Computed values

- bismuth(III) oxide (space group No. 164): r2SCAN meta-GGA energy separation between the two highest valence bands 1.53 eV
- YCmZr₂O₇ (space group No. 74): r2SCAN shifted to the HSE06 gap refractive index n (λ → ∞) 2.03, clamped-ion dielectric permittivity ε(∞) 4.13, refractive index at 589 nm 2.07, double refraction at long wavelengths 0.004, Δn at 589 nm 0.004, Abbe coefficient 41
- Sc₃ZrP₃ (space group No. 198): r2SCAN meta-GGA Sc 3d electron count per atom (filled states) 2.0, band center ε_3d − E_F of occupied Sc states -2.38 eV, Zr 4d electron count per atom (filled states) 3.2, band center ε_4d − E_F of occupied Zr states -2.48 eV, P 3p electron count per atom (filled states) 3.9, band center ε_3p − E_F of occupied P states -3.65 eV
- MgAu6Ga (space group P4/mmm): r2SCAN meta-GGA Fermi-level density of states 0.36 per eV per atom
- ordered Mg₀.₅Zn₀.₅Ag₃ (space group No. 123): r2SCAN meta-GGA imaginary dielectric function ε_2 (interband only) at 0.5 eV 52, imaginary dielectric function ε_2 (interband only) at 0.75 eV 13, imaginary dielectric function ε_2 (interband only) at 1 eV 6.0, imaginary dielectric function ε_2 (interband only) at 1.25 eV 3.3, imaginary dielectric function ε_2 (interband only) at 1.5 eV 2.1, imaginary dielectric function ε_2 (interband only) at 2 eV 1.4
- ZrTi₂Ni₂Pd₂As₄ (space group No. 6): r2SCAN meta-GGA ⟨q_Bader⟩(Zr) 1.64 e, ⟨q_Bader⟩(Ti) 1.46 e, ⟨q_Bader⟩(Ni) -0.19 e, ⟨q_Bader⟩(Pd) -0.46 e, ⟨q_Bader⟩(As) -0.82 e
- Zr₃Pt₂Ga₄ (space group No. 12): r2SCAN meta-GGA unscreened plasma frequency 2.56 eV, root mean square (RMS) electron velocity on the Fermi surface 3.42 ×10⁵ m/s, resistivity–mean free path product (ρλ) 28.8 ×10⁻¹⁶ Ω m², plasma frequency along the direction where it is lowest 1.91 eV, plasma frequency along the direction where it is highest 3.36 eV, ρλ product along the best axis 17.2 ×10⁻¹⁶ Ω m²
- Li₂Rh₂GeO₆ (space group No. 12): r2SCAN meta-GGA mean Bader basin volume V_Bader of Li 3.1 Å^3, mean Bader basin volume V_Bader of Rh 11.9 Å^3, mean Bader basin volume V_Bader of Ge 6.5 Å^3, mean Bader basin volume V_Bader of O 12.3 Å^3
- HfTi₆In₅ (space group No. 71): r2SCAN meta-GGA Fermi-level density of states g(E_F) in the presence of SOC 0.66 per eV per atom
- Ba₂IrO₄ (space group No. 142): r2SCAN meta-GGA zz component of the Ba electric-field-gradient tensor in its principal axis system 3.47 ×10²¹ V/m², asymmetry parameter η of the Ba EFG tensor 0.07, magnitude of the Ba quadrupole coupling constant 19.8 MHz, highest Ba NQR frequency 9.92 MHz
- BaMo₂O₂(P₂O₇)₂ (space group No. 14): r2SCAN+U hole effective mass at 5° from the a axis 4.4 m₀, effective mass of holes at 5° to the ab-plane normal 42 m₀
- SrFeN₂ (space group No. 2): r2SCAN meta-GGA total magnetic moment per atom 0.00 μ_B/atom